At the PBEsol ΔSCF on r2SCAN+rVV10 geometries level, a surface Hf atom (bonded to 7 O; 1.2 Å below the adsorbate-free surface's top heavy atom) beside reacted F2 (split into 2 × F (on Hf)) on clean m-HfO2(001) (surface coverage 0.95 nm⁻²) (remark: its lab check passed, but had no case like this; the surface is metastable, as it has a lower form; its calibration, in a metal, may not carry over; other products may be lower; less sure for a transition metal in a compound) shows a core-level Hf 4f7/2 binding energy (from the vacuum level of the adsorbate-free surface, calibrated to one measured line) of 21.65 eV. According to transition-state theory on rev-vdW-DF2//r2SCAN+rVV10, the reaction H2(g) + CH3* → H* + CH4(g) (exchange with a surface group; the molecule's H atom bonds to the surface group's C atom, and the rest of the molecule stays on the surface) at a surface In atom on otherwise clean InSb(110) surface (adjacent Sb-H group, surface supercell of 1.80 nm²) (remark: not checked against measurements) has a log10 of the rate of crossing the barrier in s⁻¹ (from the gas at 1 Torr, per free site, 300 °C) of -7.9, a log10 of the rate of crossing the barrier in s⁻¹ (from the gas at 1 Torr, per free site, 400 °C) of -6.3 and a log10 of the rate of crossing the barrier in s⁻¹ (from the gas at 1 Torr, per free site, 500 °C) of -5.1. At the BEEF-vdW on rev-vdW-DF2 geometries level, an ordered monolayer of the aminosilane C10H16F9NSi (O-H* + R-SiMe2(NMe2) → O-SiMe2R* + HNMe2, R = 1H,1H,2H,2H-perfluorohexyl) on 4H-SiC(0001) slab whose top Si atoms each carry one OH (coverage 2.44 molecules nm⁻², 1 per surface cell) (remark: this kind of calculation missed its lab check; on the hexagonally stacked one of this polytype's two terraces; such changes were mostly too negative; the uncoated slab has two close forms, which differ in work function) shows a change in work function on coating (the step in the vacuum level, with no band bending) of 0.94 eV. According to RPBE, O diffusion along the coincidence interface of Mo(110) with TiN(001) (coincidence-site match of 12:10 surface cells, θ = 26.2°, TiN strain -1.9%, -4.1%) (remark: the same calculation in r2SCAN missed its lab check; an idealized interface; the path in the bulk is nearly flat, and its top is unsure) has an activation energy in the easiest direction minus the bulk's of 1.08 eV and an activation energy in the easiest direction minus the bulk's, plus the segregation energy of -1.39 eV. According to HSE06 hybrid DFT, K_{i} in ordered Mg0.25Zn0.75Se [P-43m, no. 215] (ordered alloy, elemental reference states for all atomic chemical potentials) (remark: a lower state may be missing; not checked against measurements) has a formation energy with Fermi level in mid gap of 1.19 eV, a most stable charge with Fermi level in mid gap of 1 e and a formation energy with Fermi level at valence band top (charge +1) of -0.13 eV. According to ωB97X-D3(BJ), gaseous SnCl3(hfac)⁺ (doublet, cation of: trichloro(hexafluoroacetylacetonato)tin) has a Sn-Cl distance (center to ligand) of 2.248 Å, a shortest Sn-O distance (center to ligand) of 2.178 Å, a longest Sn-O distance (center to ligand) of 2.660 Å, a smallest Cl-Sn-Cl angle of 110 degrees, a largest Cl-Sn-Cl angle of 127 degrees and a smallest Cl-Sn-O angle of 76 degrees. At the r2SCAN meta-GGA level, interstitial oxygen near the 4H-SiC(0001)/Al2O3 interface (Al2O3/4H-SiC(000-1) C-face interface 2, 5.2 Å into the amorphous Al2O3, neighbours 2 Al at q = 0 and 3 Al at q = -2) (remark: one site in one model; the defect moves or rebonds away from this site; its depth differs with its charge; the same calculation in HSE06 missed its lab check) shows an effective correlation energy U (charge -1) of -0.82 eV. According to HSE06 hybrid DFT, an O vacancy with added 2 H near the interface of amorphous Al2O3 on ZnO(11-20) (depth in ZnO = 0.5 Å, relative to interface 1) (remark: one site in one model; a metastable level; the passivant doesn't stay bonded at the defect; a nearby site is lower; a lower state of another sort isn't counted; this method missed its lab check) has a transition level above valence band of ZnO (+4/+3) of 1.97 eV. According to r2SCAN + T-matrix, W_{Al} in α-alumina [R-3c, no. 167] (net charge +3 e) (remark: not checked against measurements; the defect's scattering is probably a little low; a charged defect's resonance can depend on the cell's size) has a lowest resonant phonon-scattering frequency (sharp or broad, from the scattering phase shifts) of 3.4 THz. According to r2SCAN+rVV10, rock-salt MgO with 2 Hf for Mg and 2 Mg vacancies in 16 formula units (lowest arrangement found, stress-free, space group C2/m) (remark: not checked against measurements) has a share of O in the valence band edge of 0.96, a share of Hf in the conduction band edge of 0.77 and a share of O in the conduction band edge of 0.21. At the rev-vdW-DF2 level, the reaction CH3CH2I* → CH3CHI* + H* on Mo(110) precovered with 5.3 Br per nm² (1.12 nm² cell) (remark: this method missed its lab check on clean surfaces' barriers; an adsorbed state may be short-lived; the layer rearranges into a higher form than its reference, and a lower one may exist; the path may rise further; only an estimate, as no saddle converged; further bonds break past the saddle; the top lies below the separated reactants or products) shows a reverse activation barrier from the separately adsorbed products of -1.88 eV. According to r2SCAN meta-GGA, an interface-adjacent H interstitial in the HfO2/GaN(0001) heterostructure (3.9 Å into a-HfO2 from interface 1, Ga-face GaN(0001)/a-HfO2, bonded to 1 O for q = +1, to 3 Hf for q = -1, EF = VBM of GaN, relative to H2 molecules) (remark: one site in one model; its depth differs with its charge; not checked against measurements) has a formation energy (charge -1) of 2.50 eV. According to HSE06 hybrid DFT, the (V_{Ga} + S_{As}) complex in gallium arsenide (charge 0, spin 1, about Cs symmetry, nucleus: As with 3 Ga at 2.44 to 2.47 Å, 3.61 Å from the atom with the most spin) (remark: the ground state is unsure; the isotropic part lacks core polarization; in a test radical the isotropic part was over 25% off the all-electron value) has an isotropic ⁷⁵As hyperfine coupling a of 267 MHz and an axial ⁷⁵As hyperfine coupling b (A∥ = a + 2b) of 46.3 MHz. According to PBEsol at r2SCAN's lattice, the (H_{i} + V_{Zr}) complex in zircon-type ZrSiO4 (charge -1, C1 symmetry, local vibrational mode: the highest of 3, mainly a stretch of O-H) has a harmonic wavenumber of 3313 cm-1. At the r2SCAN+rVV10 level, rhombohedrally stacked bilayer MoSi2N4 (AbBcBbA–BcCaCcB) (biaxial strain ε = -2%, site order: bottom to top, uppercase = anion) (remark: not checked against measurements) shows a valence band maximum relative to the vacuum above (at Γ) of -5.621 eV, a share of the valence band maximum on layer 1 from the bottom of 86 %, a share of the valence band maximum on layer 2 from the bottom of 14 %, a conduction band minimum relative to the vacuum above (at K) of -3.309 eV, a share of the conduction band minimum on layer 1 from the bottom of 0.00 % and a share of the conduction band minimum on layer 2 from the bottom of 100 %. At the LC-ωPBE-D3(BJ)/SMD//B3LYP-D4 level, the aqueous cleavage of the Hf-O bond of Hf(OH)3-OHf(OH)3 (a cluster model of HfO2) by HF (2 further explicit waters, etchant at 1 mol/L, an alternative to the lowest path found, a path on which the metal first binds the new group) (remark: this method missed its lab check; the metal has fewer neighbors than in many solids, so may react far more easily than its film; the metal may hold too few waters; ωB97M-V's barriers on metals are below measured ones; forms with a further bridge, which can be much lower, were left out) shows a Gibbs energy barrier at 25 °C (largest rise from the reactants or any minimum reached first) of 51.4 kJ/mol.